Computed values

| formula | symmetry | case | method | remark | result |
|---|---|---|---|---|---|
| B2Al3P2As3 | Imm2 | - | revTPSS | - | formation energy per atom -0.1 eV per atom |
| RuCo3Si8 | R-3m | at 2 GPa | revTPSS | - | electronic density of states near the Fermi level (within about 0.4 eV) 0.334 states/eV per atom |
| CsTiSSe | Pmm2 | - | DFT-LDA | - | computed energy gap 0.0 eV |
| WMoN2 | Pmm2 | -3% biaxial strain in the (100) plane | DFT (PBEsol) | doubtful: the k-mesh, or the interpolation on it, may be too coarse | electronic density of states near the Fermi level (within about 0.2 eV) 0.493 states/eV per atom |
| InGaP2 | Pmn21 | - | DFT (r2SCAN) | - | mean atomic volume 23 A^3/atom |
| Mg2BiVN4 | I-4m2 | - | PET-OMat-S (machine-learned potential) | - | formation energy per atom -0.2 eV per atom |
| MnFeCo2Ni4 | C2/m | -3.6% uniaxial strain along [001], other dimensions held | DFT (PBE) | - | magnetization M 1.2 μB per atom |
| rutile germanium oxide | - | - | DFT (PBE) | - | hole effective mass mh* harmonically averaged over directions 1.324 m0 |